{"formula": "Ba1 Sb2 Sn1 Zn1", "sg": "No. 9", "case": "neutral barium vacancy, 30-atom supercell, elemental reference states", "xc": "HSE06", "remark": "doubtful: it includes the strain energy of another functional's geometry", "E_form [eV]": 3.1}